With DFT-r2SCAN, we obtain for the (210) facet of cubic Mg₃CdS₄ (space group P4̄3m) (outermost layer half a layer of Mg, subsurface 2 S) an occupied surface-state level above the bulk VBM of 0.56 eV and a scalar surface stress ½ Tr f (positive if tensile) of 0.4 N/m. Calculations on the (010) facet of monoclinic Ca₂MnWO₆ (space group P2₁/c) (outermost layer O, subsurface O) with r²SCAN+U yield an occupied surface-state level above the bulk VBM of 0.26 eV and a scalar surface stress ½ Tr f (positive if tensile) of 0.5 N/m. Calculations on the (110) surface of AgPdGaO4 (space group Imma) (ending in half a plane of Ag over 2 O) with DFT-r2SCAN yield an occupied surface-state level above the bulk VBM of 0.13 eV and a scalar surface stress ½ Tr f (positive if tensile) of 0.5 N/m. With DFT-r2SCAN, we obtain for the (101̄) facet of monoclinic LaYS₃ (space group P2₁/m) (outermost layer S (out of LaS), subsurface S, Y, La (out of LaS) and S) an occupied surface-state level above the bulk VBM of 0.34 eV and a scalar surface stress ½ Tr f (positive if tensile) of 0.5 N/m. Calculations on the (010) facet of orthorhombic Ba₂LaInTe₅ (space group Cmc2₁) (outermost layer LaTe, subsurface Te) with r²SCAN+rVV10 yield an occupied surface-state level above the bulk VBM of 0.22 eV and a scalar surface stress ½ Tr f (positive if tensile) of 0.5 N/m. Calculations on the (100) surface of BaSi(PO4)2 (space group C2/m) (ending in O over O) with DFT-r2SCAN yield an occupied surface-state level above the bulk VBM of 1.24 eV, a bulk CBM minus lowest unoccupied surface-state energy of 0.26 eV and a scalar surface stress ½ Tr f (positive if tensile) of 1.4 N/m. Calculations on the (110) surface of Ba2ZnN2 (space group I4/mmm) (ending in Ba2ZnN2 over Ba2ZnN2) with DFT-r2SCAN yield an occupied surface-state level above the bulk VBM of 0.18 eV and a scalar surface stress ½ Tr f (positive if tensile) of 0.9 N/m. With DFT-r2SCAN, we obtain for the (001) surface of Rb2LiLa(BO3)2 (space group P21/c) (ending in BO over Rb) an occupied surface-state level above the bulk VBM of 0.69 eV and a scalar surface stress ½ Tr f (positive if tensile) of 0.3 N/m. With DFT-r2SCAN, we obtain for the (101̄2) facet of NiAs-type BaO (space group P6₃/mmc) (outermost layer Ba, subsurface 2 O) an occupied surface-state level above the bulk VBM of 0.12 eV and a scalar surface stress ½ Tr f (positive if tensile) of 0.4 N/m. With r²SCAN+rVV10, we obtain for the (110) facet of rock-salt SrTe (space group Fm3̄m) (outermost layer SrTe, subsurface SrTe) an occupied surface-state level above the bulk VBM of 0.40 eV and a scalar surface stress ½ Tr f (positive if tensile) of 0.5 N/m. With DFT-r2SCAN, we obtain for the (101̄) facet of monoclinic Zr(C₂O₄)(OH)₂ (space group C2/c) (outermost layer O, subsurface H) an occupied surface-state level above the bulk VBM of 0.18 eV and a scalar surface stress ½ Tr f (positive if tensile) of 0.3 N/m. Calculations on the (010) facet of orthorhombic Sr₂ZnHfS₅ (space group Cmc2₁) (outermost layer half a layer of S, subsurface Zn, S, Sr, Sr, S, S and Hf) with DFT-r2SCAN yield an occupied surface-state level above the bulk VBM of 1.18 eV and a scalar surface stress ½ Tr f (positive if tensile) of 0.6 N/m.